Computed values

Rb2I3BrF2 (#107) / r²SCAN / mean electron mass 0.40 m_e
SrCaNI (#187) / r²SCAN / mean electron mass 0.67 m_e
oxygen (#12), external pressure of 1.5 GPa / rev-vdW-DF2 (remark: doubtful) / mean electron mass 1.24 m_e
AgCuAl2S4 (#121), (001) in-plane biaxial strain of +1% / PBEsol / mean electron mass 0.21 m_e
Na2ScBiSe2S2 (#10) / LAK (remark: doubtful) / mean electron mass 0.84 m_e
rhombohedral bismuth ferrite (#161), +3.6% shear deformation between [0001] and [11-20] / r²SCAN / mean electron mass 3.74 m_e
InAl5Sb6 (Pm), +0.5% biaxial strain in the (001) plane / PBEsol (remark: doubtful: the result may have an error that comes from the set-up or the analysis) / mean electron mass 0.15 m_e
KGdSSe (#160) / PBEsol+U+SOC / mean electron mass 0.50 m_e
zircon-type LuVO4 (I41/amd), +3% biaxial strain in the (001) plane, other dimensions held / r²SCAN / mean electron mass 1.24 m_e
CaC4O4 (I41/amd), -1.6% uniaxial strain along [100] / r²SCAN / mean electron mass 2.01 m_e
CsKSeF6 (#149) / r²SCAN / mean electron mass 2.47 m_e
Ag3AlGa2S6 (#159), uniaxial [11-20] strain of +2.4% / PBEsol / mean electron mass 0.34 m_e
iodide of Millon's base (Hg2NI), in the Hg2NBr lattice / r²SCAN / mean electron mass 0.23 m_e
C2Cl4N3P (#63), external pressure of 1.5 GPa / r2SCAN+D4 / mean electron mass 3.26 m_e
As2STe2 (#166) / optB88-vdW / mean electron mass 0.09 m_e
PbMn2F6 (#162), in the PbCo2F6 lattice / PBEsol / mean electron mass 0.59 m_e
chalcopyrite copper aluminum diselenide, uniaxial [001] strain of -1% / HSE06 / mean electron mass 0.16 m_e
CuAu-ordered copper gallium sulfide (#115) / r2SCAN+SOC / mean electron mass 0.17 m_e; vs experimental value: CuGaS2 (I-42d): electron mass 0.13 m_e (phase-shift-difference)
Cs2SCl4Br2 (I4/mmm) / PBEsol / mean electron mass 0.52 m_e
LaTiNbO6 (#163) / r²SCAN (remark: doubtful) / mean electron mass 3.18 m_e
C2N2O (#64) / rVV10 / mean electron mass 0.97 m_e
ordered In0.4Al0.6As0.2P0.8 (#160), (0001) in-plane biaxial strain of +0.8% / PBEsol / mean electron mass 0.36 m_e
Ca4Sn2S3O5 (#6), (001) in-plane biaxial strain of +1% / r²SCAN / mean electron mass 0.35 m_e
Cs2CdClI3 (Immm) / mBJ / mean electron mass 0.58 m_e
C26H18Se2 (#2) / HSE06+D3 (remark: doubtful) / mean electron mass 7.05 m_e
AgAlGeS4 (#82), uniaxial [001] strain of -2% / vdW-DF-C09 (remark: doubtful) / mean electron mass 1.29 m_e
C6H6O4 (P21), at 2 GPa / r2SCAN+D3(BJ) / mean electron mass 1.97 m_e
La2FeAlO6 (#12), (001) in-plane biaxial strain of +3% / r²SCAN (remark: doubtful) / mean electron mass 2.58 m_e
ordered In0.75Ga0.25P (#38), (001) in-plane biaxial strain of +2.25% / GLLB-SC / mean electron mass 0.08 m_e
WInO4 (#164), (10-10) in-plane biaxial strain of -1% / PBEsol / mean electron mass 1.97 m_e
carbon dioxide phase III, uniaxial strain ∥ [100]: +2.4%, transverse dimensions constant / GLLB-SC / mean electron mass 0.76 m_e
C10H3Br2Cl2IN2 (P1), at 2 GPa / r2SCAN+D3(BJ) (remark: doubtful) / mean electron mass 2.92 m_e